Simulation summary

| formula | theory | remark | result |
|---|---|---|---|
| vapor-phase ligand metathesis of Zr(C₂H₅)Cl₃ with Zn(C₂H₅)₂ giving Zr(C₂H₅)₂Cl₂ and Zn(C₂H₅)Cl | PW6B95-D3(BJ) on a saddle from the learned potential OrbMol-v2 | not checked against measurements; DFT didn't confirm this saddle | electronic energy of the singlet transition state relative to the separated reactants -28.8 kJ/mol |
| gas-phase ligand exchange MgCp2 + Al(CH3)3 → Mg(CH3)Cp + Al(CH3)2Cp | ωB97M-V on a saddle from the learned potential OrbMol-v2 | not checked against measurements; DFT didn't confirm this saddle | electronic energy of the transition state for step 1 of 2 on the singlet pathway relative to the separated reactants -18.9 kJ/mol |